First-principles data

Task: estimate the HSE06 result for Mo substituting for W (site 1 of 2) in tristrontium tungstate (Sr3WO6) (R-3) (1/4 substitution) (remark: doubtful: it includes the strain energy of another functional's geometry).
Answer: substitutional energy 1.18 eV

Q: What does PBEsol give for Sn substituting for Si in PdScSi (Pnma) (1/8 substitution)?
A: The substitutional energy is 0.79 eV.

Task: estimate the r²SCAN+rVV10 result for O substituting for N (site 2 of 4) in YScN2 (P2/m) (1 in 12).
Answer: substitutional energy -3.18 eV

Task: estimate the SCAN+rVV10 result for Al substituting for Fe in IrFeYSi2 (I-4m2) (1/5 substitution) (remark: doubtful: it includes the strain energy of another functional's geometry).
Answer: substitutional energy 0.18 eV